DFT results

S substituting Co at the coincidence heterointerface of B20-structure CoSi(001) with O-terminated α-quartz SiO₂(0001), solute coverage 1 atom per 1.54 nm², 8:7 coincidence cell, 0° rotation, SiO₂ strained 2.9% and 1.8% | DFT-PBEsol (remark: not checked against measurements; an idealized interface, with no sites tried inside the SiO2; the partner has distorted; the host has moments that may be an artifact; the interface was relaxed in a higher electronic state; the solute relaxes over 1 Å off that site) | segregation energy at the most stable site, relative to a substitutional site in bulk CoSi (negative = favorable segregation) -5.53 eV
Si substituting for Co at the coincidence interface of B20 CoSi(001) with TiN(001), single antisite per 0.77 nm², domain-matched 4:9 in surface cells, rotated 0°, residual strain of -2.4% and -2.4% in the TiN | RPBE (remark: not checked against measurements; an idealized interface, with no sites tried inside the TiN; the interface was relaxed in a higher electronic state) | segregation energy at the most stable site, relative to a substitutional site in bulk CoSi (negative = favorable segregation) -1.99 eV